Computed values

compound  system  functional  remark  result
otherwise clean, 2×1-reconstructed (001) face of silicon with rebonded steps of type SB  reaction H* + H* → H2(g) (recombinative desorption) at the two atoms of the upper terrace's last dimer (Si-H and Ge-H), 4.73 nm² cell  rev-vdW-DF2//r2SCAN+rVV10  r2SCAN+rVV10 missed its lab check on barriers; the steps were kept buckled, though a level form with spins is lower in some methods  activation barrier 1.94 eV
a-InGaZnO₄ (cooling rate 3 K/ps)  In atom (neighbours O at 2.02, 2.07, 2.12, 2.22 and 2.25 Å; nearest metal Ga at 3.07 Å; 2.33 Å from the defect) at an O vacancy (charge +2; the missing O was bonded to 3 In and 1 Zn; nearest metals In at 2.2 Å, In at 2.3 Å, In at 2.6 Å, Zn at 2.7 Å and Ga at 3.1 Å)  LAK on r2SCAN geometries  such values missed their lab check, which had only other elements; a learned potential made the glass  quadrupole coupling C_Q of ¹¹⁵In 92 MHz; field-gradient asymmetry η 0.69
single gas-phase pair of neutral O and Sb atoms  lowest electronic state found, classical scattering by the repulsive part of the potential, by centre-of-mass energy  scalar-relativistic r2SCAN  not checked against measurements  momentum-transfer cross section (at 100 eV) 3.13 Å²; momentum-transfer cross section (at 300 eV) 1.84 Å²; momentum-transfer cross section (at 1000 eV) 0.903 Å²; momentum-transfer cross section (at 3000 eV) 0.411 Å²
amorphous In-W oxide (In:W = 14:1)  -  HSE06  a learned potential made the glass; not checked against measurements; this method's gaps are too narrow, to judge by measurements on In-Ga-Zn oxides; larger cells give narrower gaps  computed gap with tail states 2.20 eV